First-principles data

| crystal | symmetry | system | theory | remark | highest-frequency Γ mode without LO–TO splitting [1/cm] |
|---|---|---|---|---|---|
| HgAl4Sb4S | R3m | - | r²SCAN | without LO-TO splitting | 446 |
| Pt3TeSSe4 | P3m1 | -1% biaxial strain in the (0001) plane | rVV10 | without LO-TO splitting | 273 |